Simulation summary

Task: estimate the PBE+D3(BJ) result for BaSrCuO₂Br [No. 166] (SL with (m, n) = (2, 2)).
Answer: me* 1.01 mₑ

Task: estimate the r²SCAN result for InAlO₃ [No. 8].
Answer: me* 0.30 mₑ

Task: estimate the GGA-PBEsol result for AlGaO₃ [No. 8] (SL with (m, n) = (1, 1)).
Answer: me* 0.40 mₑ

Task: estimate the rVV10 result for ZnCdC₂O₆ [No. 155] (SL with (m, n) = (2, 2)).
Answer: me* 0.71 mₑ

Task: estimate the LDA result for ordered SnSe₀.₅S₀.₅ [No. 26].
Answer: me* 0.18 mₑ

Q: What does GGA-PBE give for BaSrZrSnO₆ [No. 25] (SL with (m, n) = (2, 2))?
A: The me* is 0.39 mₑ.

Task: estimate the GGA-PBE result for AlBNP [No. 156].
Answer: me* 0.27 mₑ

Task: estimate the WC result for cubic perovskite MgAgF₃ [No. 221].
Answer: me* 0.44 mₑ